CHGNet 0.3.0 (machine-learned potential) run on C2Si (space group P3m1), -1.2% biaxial strain in the (0001) plane (remark: without LO-TO splitting) finished: highest optical phonon frequency at Γ = 966 1/cm